r2SCAN ΔSCF predicts that the nearest metal to an H on metal at an O vacancy holding two H (charge +2) in In₂O₃ (amorphous) (remark: not checked against measurements; a learned potential made the glass) has a 1σ spread of the In 3d core-level binding-energy shift over 7 sites where that atom is In of 0.18 eV.